Calculated properties

[HSE06 hybrid DFT] V_O + 2 N (replacing 2 O beside the vacancy) near the a-InGaZnO₄/a-SiO₂ interface (model no. 2), 0.5 Å from interface 2 on the amorphous InGaZnO₄ side (remark: one site in one model; one charge is only metastable; the glass itself may hold the carrier; the defect moves or rebonds away from this site; includes a wider rearrangement of the stack; an unsure charge correction; this method missed its lab check): (+2/+1) charge transition level above the a-InGaZnO₄ VBM = 2.76 eV
[HISS] oxygen-vacancy–sulfur complex near the interface of an amorphous Al₂O₃ film on amorphous InGaZnO₄, 2.0 Å from interface 1 on the amorphous Al₂O₃ side (remark: one site in one model; the same calculation in HSE06 missed its lab check): (+2/0) charge transition level above the a-InGaZnO₄ VBM = 2.67 eV
[r2SCAN meta-GGA] Sn replacing Ga, plus added H, near the interface of an amorphous HfO₂ layer on amorphous InGaZnO₄, 6.2 Å from interface 1 on the amorphous InGaZnO₄ side (remark: one site in one model; one charge is only metastable; the glass itself may hold the carrier; the same calculation in HSE06 missed its lab check): (+2/0) charge transition level above the a-InGaZnO₄ VBM = 2.06 eV, (+1/0) charge transition level above the a-InGaZnO₄ VBM = 1.58 eV